Compound & Space group & Case & Method & Remark & Calculated bandgap [eV] \\
\hline
(Ga$_{0.9375}$Dy$_{0.0625}$)$_2$O$_3$ & C2/m & randomly substituted solid solution & DFT-HSE06 & 4f levels left out & 4.14 \\
Hf$_{0.938}$Nb$_{0.062}$O$_2$ & P2$_1$/c & randomly substituted solid solution & DFT-HSE06 & - & 1.95 \\
Ca$_3$GeN$_3$ & R$\bar{3}$ & - & DFT-r2SCAN & - & 0.79 \\
La$_4$As$_2$O$_3$S$_6$ & Iba2 & - & DFT-r2SCAN & - & 2.15 \\
ordered Ba$_{1.5}$Sr$_{0.5}$Zn & P4mm & - & r2SCAN+rVV10 & - & 0.00 \\
CuAl0.75Ga0.25Se2 & I-42d & random alloy & DFT-HSE06 & - & 1.98 \\
Ni$_{0.75}$Mn$_{0.25}$O & Fm$\bar{3}$m & randomly substituted solid solution & DFT-HSE06 & - & 3.04 \\
Zn0.25Fe0.75Cr2O4 & Fd-3m & random alloy & DFT-HSE06 & - & 2.72 \\